Simulation summary

| Compound | Symmetry | Case | Theory | Remark | Result |
|---|---|---|---|---|---|
| hexagonal Zr3Pt2AuAl3 | P-62m | - | r2SCAN+SOC | - | computed band gap 0.00 eV |
| tetragonal Ti2NbSn | P4/mmm | neutral titanium-on-tin antisite, 32-atom host supercell | GGA-PBEsol | - | density of states within about 0.4 eV of the Fermi level 0.982 states/eV per atom |
| TiNi5 | Cmmm | - | SevenNet-l3i5 (machine-learned potential) | - | volume 11.4 Å³/atom |
| orthorhombic ordered BaGa1.5Al0.5 | Fmmm | neutral vacancy on the barium sublattice (next to 2 Al and 10 Ga), vs. pure elements, 24 atoms/cell | HSE | doubtful: it includes the strain energy of another functional's geometry | formation energy 3.26 eV |
| monoclinic Sn2Ge5C | Pm | neutral interstitial hydrogen, vs. pure elements, 32 atoms/cell | SG4 | doubtful: it includes the strain energy of another functional's geometry | formation energy -0.41 eV |
| LaAg9Zn3 | P-1 | Cd substituting for Ag (10-fold site), 1 in 18 | HSE | - | density of states within about 0.4 eV of the Fermi level 0.347 states/eV per atom |
| orthorhombic Hf2TaNbGe2 | Immm | - | SevenNet-l3i5 (machine-learned potential) | - | bulk modulus 149 GPa |
| (0001)-oriented rhombohedral Ni2CuGe4 surface | R-3m | 16.2 Å thick layer | BEEF-vdW | doubtful: it includes the strain energy of another functional's geometry | surface energy 0.86 J/m2 |
| trigonal Pt8Ag | P-31m | - | GGA-PBEsol | - | lowest optical phonon at the zone centre (negative if imaginary) 71.09 cm⁻¹ |
| cubic BNbO4 | F-43m | fluorine atom occupying an oxygen lattice site, 1 in every 16 substituted | HSE | doubtful: it includes the strain energy of another functional's geometry | substitution energy 1.90 eV |
| VMo6 | R-3m | (0001) surface, 18.8 Å film | DFT-LDA | - | work function 3.93 eV |
| orthorhombic Pb2CdS3 | Immm | neutral vacancy on the sulfur sublattice (site 2 of 2), vs. pure elements, 30 atoms/cell | GGA-PBEsol | - | formation energy 2.15 eV |
| orthorhombic TiNb2Mo3 | Cmm2 | - | PET-MAD-S 1.6 (machine-learned potential) | - | formation energy -0.03 eV/atom |
| hexagonal Y2SnC | P63/mmc | - | r²SCAN | - | computed band gap 0.00 eV |
| V2CuGa | P21/m | (010) surface, 4.7 Å film | GGA-PBEsol | - | surface energy 2.18 J/m2 |
| Sr2PbO4-type Cd2SnO4 | - | chlorine atom occupying an oxygen lattice site (5-fold site), 1 in every 16 substituted | r²SCAN | - | substitution energy 2.62 eV |
| cubic PtCu3Al4 | Im-3m | - | MS-PBEl | - | reflectance at 589 nm 68.05 %; refractive index at 589 nm 3.022; extinction coefficient at 589 nm 4.654; refractive index at 193 nm 1.502; extinction coefficient at 193 nm 2.027 |
| CoNi4 | R-3m | (10-11) surface, 8.5 Å film | r²SCAN | - | density of states within about 0.2 eV of the Fermi level 1.044 states/eV per atom; spin polarisation near the Fermi level -71.35 %; largest spin moment on one atom 2.026 μB |
| tetragonal MnPdNi4 | P4mm | - | r²SCAN | - | transverse speed of sound in a polycrystal 2.819 km/s; elastic Debye temperature 411.5 K |
| tetragonal LaCrCl2F4 | I4/mmm | - | r²SCAN | doubtful: the cell and its end members may not have kept one structure | energy of mixing from LaCrF6 and LaCrCl6 in the Fm-3m structure -14.12 meV/atom |
| (110)-oriented B2 LaTl surface | - | 11.1 Å thick layer | r²SCAN | - | surface energy 0.77 J/m2 |
| V3Ga2C | P4132 | Al substituting for Ga, 1 in 8 | N12 | doubtful: it includes the strain energy of another functional's geometry | substitution energy 0.11 eV |
| (11-20)-oriented rhombohedral HfTa2NbC4 surface | R3m | 7.9 Å thick layer | DFT-LDA | doubtful: it includes the strain energy of another functional's geometry | surface energy 3.88 J/m2 |
| monoclinic In3Al5P6Sb2 | Cm | neutral vacancy on the indium sublattice (site 1 of 3), 48-atom host supercell | r2SCAN+D4+SOC | - | density of states within about 0.4 eV of the Fermi level 0.166 states/eV per atom |
| rhombohedral ordered Ga0.25Al0.75As | R3m | neutral vacancy on the arsenic sublattice (site 6 of 8), 48-atom host supercell | r²SCAN | - | mean outward shift of the defect site's first shell of neighbours -0.257 Å; largest shift of a host atom 0.435 Å |
| trigonal Ba6Pt2Au | P-31m | neutral vacancy on the platinum sublattice, 27-atom host supercell | r²SCAN | - | density of states within about 0.4 eV of the Fermi level 0.743 states/eV per atom |
| monoclinic ZrAl3 | C2/m | scandium atom occupying a zirconium lattice site, 1 in every 8 substituted | rev-vdW-DF2 | doubtful: it includes the strain energy of another functional's geometry | substitution energy 0.14 eV |
| Fr3IrF6 | Fm-3m | (110) surface, 13.6 Å film | HSE12s | doubtful: the cells may differ in a second way, such as a distortion that only some of them made, so their differences needn't come from the stated change | electron affinity 1.51 eV |
| In5Bi | R32 | neutral O interstitial, 24-atom cell, In-rich | r²SCAN | doubtful: it includes the strain energy of another functional's geometry | formation energy -2.19 eV |
| cubic Mg6NiO8 | Fm-3m | - | HSE | - | bulk modulus 156 GPa |
| (11-20)-oriented rhombohedral La2AsBi surface | R-3m | 8.9 Å thick layer | BEEF-vdW | doubtful: it includes the strain energy of another functional's geometry | surface energy 0.94 J/m2 |
| Ag2Sb2SeS5 | Cm | - | HSE | doubtful: it includes the strain energy of another functional's geometry | energy of mixing from AgSbSe3 and AgSbS3 in the C2/m structure 5.568 meV/atom |